formula  symmetry  system  functional  remark  result
tetragonal EuLa2Ga3  P4/mmm  -  DFT (r2SCAN)  -  N(E) within ~0.2 eV of E_F 0.890 states/eV per atom; spin polarization near the Fermi level 26.99 %; G_H 27.57 GPa; Young's modulus E in the Hill approximation 69.75 GPa; elastic constant C11 70.74 GPa; elastic constant C12 37.67 GPa
trigonal NbMoSSe3  P3m1  -  rVV10  -  E_form -0.79 eV atom⁻¹
monoclinic ordered IrAsTe0.5Se0.5  P21  -  hybrid DFT (HSE06)  doubtful: it includes the strain energy of another functional's geometry  mixing energy relative to IrAsTe and IrAsSe in the P213 structure 28.68 meV/atom
trigonal In2AlN3  P3m1  at 15 GPa  hybrid DFT (HSE06)  -  atomic volume 12.7 Å³/atom
rhombohedral BaB2PbO6  R-3  (10-10) biaxial strain, ε = +1%  DFT (PBEsol)  -  atomic volume 13.8 Å³/atom
orthorhombic PdNiSi2  Pmm2  -  BLYP  -  atomic volume 14.1 Å³/atom
monoclinic HfTi2S3Se2Te  Cm  -  optB88-vdW  -  N(E) within ~0.4 eV of E_F 0.340 states/eV per atom
Mo3Co3Al2  R32  at 12 GPa  SG4  -  calculated VBM–CBM gap 0.00 eV
Sr2IrAgC  P4/mmm  -  MACE-MPA-0 (machine-learned potential)  -  E_form -0.26 eV atom⁻¹
AgBC4N4  P-43m  -  PET-OMAD-S (machine-learned potential)  -  atomic volume 18.4 Å³/atom
InGa6P7  R3m  +2% biaxial strain in the (0001) plane, other dimensions held  hybrid DFT (HSE06)  -  softest optical mode frequency at q = 0 (negative if unstable) 42.94 cm-1
tetragonal BaSrCuO2Se  I4/mmm  (001) biaxial strain, ε = +1%  optB88-vdW  -  N(E) within ~0.4 eV of E_F 0.389 states/eV per atom
Sc4TiVCo6  C2/m  -  DFT (PBEsol)  -  magnetic moment per atom 0.17 μB per atom
trigonal ordered Cd0.375Mg0.625S0.75Se0.25  P3m1  -  DFT (PBEsol)  -  direction-averaged hole mass m_h (harmonic mean) 0.425 m_0; G_H 17.07 GPa; Young's modulus E in the Hill approximation 46.48 GPa; elastic constant C11 80.76 GPa; elastic constant C12 48.32 GPa
CsLiSe  P-6m2  -  DFT (PBEsol)  -  E_form -1.15 eV atom⁻¹
β-BaZrP2O8  -  -  BEEF-vdW  -  E_form -2.90 eV atom⁻¹